Ga4Pd2RhY (R-3m) | r²SCAN | states at the Fermi level 0.36 per eV per atom
Sn3GaPt4Y2 (P-4m2) | r²SCAN | states at the Fermi level 0.47 per eV per atom
In2Ag9Ca3 (Immm) | r²SCAN | states at the Fermi level 0.38 per eV per atom
HfNiRhZn (I-4m2) | r²SCAN | states at the Fermi level 0.31 per eV per atom
CoTbC2 (Amm2) | r²SCAN | states at the Fermi level 0.33 per eV per atom
SrAgSn4 (P21/m) | r²SCAN | states at the Fermi level 0.40 per eV per atom
Pt7Pd4Sb (C2/m) | r²SCAN | states at the Fermi level 1.16 per eV per atom
W2Ta8Ti (C2/m) | r²SCAN | states at the Fermi level 1.03 per eV per atom
Tc4CeP2 (Cmmm) | r²SCAN | states at the Fermi level 0.78 per eV per atom
In6NiMgBa2 (R-3m) | r²SCAN | states at the Fermi level 0.40 per eV per atom
CuPtTi2 (I4/mmm) | r²SCAN | states at the Fermi level 0.88 per eV per atom
AlZnPd6 (Cmmm) | r²SCAN | states at the Fermi level 0.53 per eV per atom
K2Tl(CO3)2 (C2/m) | r²SCAN | states at the Fermi level 0.085 per eV per atom
IrNi2Zr (Pmmn) | r²SCAN | states at the Fermi level 0.66 per eV per atom
AgTlSbTe3 (P2_1/m) | r²SCAN+rVV10 | states at the Fermi level 0.41 per eV per atom
Al2Ba3Si4 (C2/m) | r²SCAN | states at the Fermi level 0.053 per eV per atom
Yb2Ni3B6 (Cmmm) | r²SCAN | states at the Fermi level 0.89 per eV per atom
Mg23Ce6Si (Fm-3m) | r²SCAN | states at the Fermi level 0.66 per eV per atom
Ag14CuGe (Amm2) | r²SCAN | states at the Fermi level 0.31 per eV per atom
SnNiCoHf (F-43m) | r²SCAN | states at the Fermi level 0.40 per eV per atom
Al5AgFe4 (P4/mmm) | r²SCAN | states at the Fermi level 0.41 per eV per atom
Rh2LaCa3 (C2/m) | r²SCAN | states at the Fermi level 0.55 per eV per atom
Ag5YbBa2S6 (C2/m) | r²SCAN | states at the Fermi level 0.42 per eV per atom
AlPdLaGe2 (I-4m2) | r²SCAN | states at the Fermi level 0.61 per eV per atom
GaCa2Ba (Cmcm) | r²SCAN | states at the Fermi level 0.16 per eV per atom
Pt2PdCo (R-3m) | r²SCAN | states at the Fermi level 0.82 per eV per atom
Y3CaAs4 (P2/c) | r²SCAN+rVV10 | states at the Fermi level 0.35 per eV per atom
Rh2YB (P6_222) | r²SCAN | states at the Fermi level 0.50 per eV per atom
IrRuCoV (Pmmm) | r²SCAN | states at the Fermi level 0.88 per eV per atom
Ni4Sr2GeAs3 (P-4m2) | r²SCAN | states at the Fermi level 0.58 per eV per atom
Sn2Zr3 (P4/mbm) | r²SCAN | states at the Fermi level 0.79 per eV per atom
Os2Sr6ON6 (R-3) | r²SCAN | states at the Fermi level 0.30 per eV per atom